Calculated properties

compound, symmetry, case, theory, remark, result
BiVO3, R3c, -, r²SCAN, -, density ρ 8.337 g/cc; average nearest-neighbor distance 2.058 Å; lattice parameter along the a axis 5.574 Å; c-axis length 13.67 Å; average of the 6 shortest interatomic distances from the V site 2.019 Å
C4H6Cl10Si4, P-1, -, GLLB-SC, -, hole eff. mass (directional harmonic avg.) 2.774 m_e
FeC₆Ge₂N₆, P3̄, -, LDA, doubtful: the cell's symmetry or starting geometry may have kept it from a lower structure, calculated bandgap energy 3.49 eV
Ca2AgHgAs2, P-6m2, -, MACE-MPA-0 (machine-learned potential), -, Hill shear modulus 13.80 GPa; VRH-averaged elastic modulus E 37.16 GPa; second-order elastic constant C11 69.99 GPa; second-order elastic constant C12 51.47 GPa; second-order elastic constant C13 25.35 GPa; second-order elastic constant C33 43.89 GPa
D019 WIr₃, P6₃/mmc, (112̄0) plane strained biaxially by -0.8%, MS2, -, average DOS within approximately ±0.2 eV of the Fermi level 0.520 states/eV per atom
C₂H₆Br₂SSe, P2₁/c, under 1 GPa pressure, HSE06+D3(BJ), -, calculated bandgap energy 3.40 eV
Ag2HfS2Se, C2/m, -2% uniaxial strain along [010], HSE, -, mean atomic volume 23.0 A^3/atom
Mn₂Fe₃AlS₈, R3̄m, -, HISS, -, net magnetic moment μ 0.36 μ_B/atom
Sb₂AsTe, C2/m, P2/m atomic arrangement with 50% mixed pairs, PET-MAD-S 1.6 (machine-learned potential), -, mean atomic volume 27.7 A^3/atom
HfZr₃S₆Se₂, R3̄m, in the TiZr₃S₆Se₂ lattice, r²SCAN, -, bulk modulus 51 GPa
RuAgF₆, R3̄, [0001] axis strained uniaxially by +2.4%, PBEsol+SOC, -, net magnetic moment μ 0.37 μ_B/atom
ZnZrPd₂, P6₃/mmc, in the MgZrPd₂ lattice, LDA, -, calculated bandgap energy 0.00 eV